Calculated properties

According to r2SCAN meta-GGA, rhombohedral F3 O3 Rb3 Te1 [R3] (constrained to the Cs3TeO3F3 lattice) has a single-crystal elastic constant C33 of 16.35 GPa, a single-crystal elastic constant C44 of 11.73 GPa, a polycrystalline Poisson's ratio ν (Hill average) of 0.227, a vL (polycrystal) of 2.710 km/s, a speed of sound (shear waves, polycrystal) of 1.610 km/s and a Debye temperature (elastic) of 190.6 K.